Simulation summary

r²SCAN run on amorphous oxide with a metal composition of In:Ga:Zn = 5:1:6, In atom (neighbours O at 2.09, 2.10, 2.15, 2.17 and 2.27 Å; H at 2.13 Å; nearest metal Ga at 3.02 Å; 2.13 Å from the defect) at interstitial H (charge -1; as H on metal; nearest metals In at 2.1 Å, In at 2.2 Å, In at 2.2 Å, In at 2.9 Å and Zn at 2.9 Å) (remark: such values missed their lab check, which had only other elements; a learned potential made the glass; usually not the lowest form at this charge) finished: nuclear quadrupole interaction constant C_Q(¹¹⁵In) = -189 MHz, EFG asymmetry parameter η = 0.59
r²SCAN run on InGaZnO4 (amorphous), In atom (bonded to 5 O; to 6 O without the defect; 3.44 Å from the defect) at interstitial H (charge -1; as H on metal; nearest metals In at 1.8 Å, In at 1.8 Å, Ga at 2.7 Å, Ga at 3.1 Å and In at 3.2 Å) (remark: such values missed their lab check, which had only other elements; a learned potential made the glass; usually not the lowest form at this charge) finished: nuclear quadrupole interaction constant C_Q(¹¹⁵In) = 142 MHz, EFG asymmetry parameter η = 0.56
LAK on r²SCAN geometries run on amorphous oxide with a metal composition of In:Ga:Zn = 5:1:3, In atom (bonded to 5 O at 2.03 to 2.24 Å), quenched, defect-free, sample ID 3 (remark: such values missed their lab check, which had only other elements; a learned potential made the glass) finished: nuclear quadrupole interaction constant C_Q(¹¹⁵In) = -158 MHz
r²SCAN with semicore states run on amorphous In-Ga-Zn oxide (In:Ga:Zn = 4:2:3), In atom (bonded to 6 O at 2.05 to 2.51 Å), defect-free, quenched sample 2 (remark: such values missed their lab check, which had only other elements; a learned potential made the glass) finished: nuclear quadrupole interaction constant C_Q(¹¹⁵In) = 347 MHz
LAK on r²SCAN geometries run on amorphous indium gallium oxide with an atomic In:Ga ratio of 1:1, In atom (with a share of the trapped electrons; neighbours O at 2.13, 2.14, 2.16, 2.31 and 2.61 Å; nearest metal In at 2.96 Å; 3.09 Å from the defect) at interstitial H (charge -1; as a hydroxyl; nearest metals In at 2.4 Å, In at 2.5 Å, Ga at 2.8 Å, In at 2.9 Å and In at 3.0 Å) (remark: such values missed their lab check, which had only other elements; a learned potential made the glass; it may ionize in a larger cell; metals trap two of the electrons, and in HSE06 such forms are almost never as stable as charge +1; includes a lasting rearrangement of the glass) finished: nuclear quadrupole interaction constant C_Q(¹¹⁵In) = 247 MHz, EFG asymmetry parameter η = 0.52
HSE06 on r²SCAN geometries run on amorphous oxide with a metal composition of In:Ga:Zn = 3:1:2, In atom (bonded to 6 O at 2.06 to 2.53 Å), quenched, defect-free, sample ID 6 (remark: such values missed their lab check, which had only other elements; a learned potential made the glass) finished: nuclear quadrupole interaction constant C_Q(¹¹⁵In) = -115 MHz
LAK on r²SCAN geometries run on In2O3 (amorphous), In atom (neighbours O at 2.08, 2.16, 2.17, 2.21 and 2.26 Å; H at 1.98 Å; nearest metal In at 3.30 Å; 1.98 Å from the defect) at an O vacancy holding one H (charge +1; as H on metal; the missing O was bonded to 3 In; nearest metals In at 2.0 Å, In at 2.2 Å, In at 2.5 Å, In at 3.2 Å and In at 3.7 Å) (remark: such values missed their lab check, which had only other elements; a learned potential made the glass) finished: nuclear quadrupole interaction constant C_Q(¹¹⁵In) = 162 MHz, EFG asymmetry parameter η = 0.59
LAK on r²SCAN geometries run on amorphous In-Ga-Zn oxide (In:Ga:Zn = 10:1:1), In atom (bonded to 5 O; 3.89 Å from the defect) at an O vacancy (charge +2; the missing O was bonded to 3 In and 1 Zn; nearest metals Zn at 2.1 Å, In at 2.2 Å, In at 2.3 Å, In at 2.3 Å and Ga at 3.4 Å) (remark: such values missed their lab check, which had only other elements; a learned potential made the glass) finished: nuclear quadrupole interaction constant C_Q(¹¹⁵In) = -312 MHz
LAK on r²SCAN geometries run on amorphous In-Ga-Zn oxide (In:Ga:Zn = 1:2:1), In atom (with a share of the trapped electrons; neighbours O at 2.09, 2.10, 2.17 and 2.62 Å; nearest metal In at 2.73 Å; 3.89 Å from the defect) at an O vacancy holding one H (charge -1; as H on metal; the missing O was bonded to 1 Ga and 3 Zn; nearest metals Zn at 1.7 Å, Zn at 1.8 Å, Zn at 2.3 Å, Ga at 2.8 Å and In at 3.5 Å) (remark: such values missed their lab check, which had only other elements; a learned potential made the glass; metals trap two of the electrons, and in HSE06 such forms are almost never as stable as charge +1) finished: nuclear quadrupole interaction constant C_Q(¹¹⁵In) = 337 MHz, EFG asymmetry parameter η = 0.88
LAK on r²SCAN geometries run on amorphous oxide with a metal composition of In:Ga:Zn = 3:1:1, In atom (bonded to 5 O; 3.58 Å from the defect) at an O vacancy holding one H (charge -1; as H on metal; the missing O was bonded to 3 In; nearest metals In at 1.8 Å, In at 1.9 Å, In at 2.1 Å, Ga at 3.5 Å and In at 3.7 Å) (remark: such values missed their lab check, which had only other elements; a learned potential made the glass; it may ionize in a larger cell; metals trap two of the electrons, and in HSE06 such forms are almost never as stable as charge +1) finished: nuclear quadrupole interaction constant C_Q(¹¹⁵In) = 371 MHz
r²SCAN run on amorphous oxide with a metal composition of In:Ga:Zn = 1:3:2, In atom (bonded to 5 O; 3.95 Å from the defect) at interstitial H (charge +1; as a hydroxyl; nearest metals Zn at 2.5 Å, In at 2.7 Å, Zn at 2.8 Å, Ga at 3.0 Å and Zn at 3.0 Å) (remark: such values missed their lab check, which had only other elements; a learned potential made the glass) finished: nuclear quadrupole interaction constant C_Q(¹¹⁵In) = 414 MHz, EFG asymmetry parameter η = 0.13
r²SCAN run on amorphous In-Ga oxide (In:Ga = 2:1), In atom (bonded to 6 O; to 7 O without the defect; 2.57 Å from the defect) at an O vacancy (charge +2; the missing O was bonded to 3 In and 1 Ga; nearest metals Ga at 2.1 Å, In at 2.2 Å, In at 2.6 Å, In at 2.6 Å and Ga at 3.3 Å) (remark: such values missed their lab check, which had only other elements; a learned potential made the glass) finished: nuclear quadrupole interaction constant C_Q(¹¹⁵In) = 269 MHz, EFG asymmetry parameter η = 0.26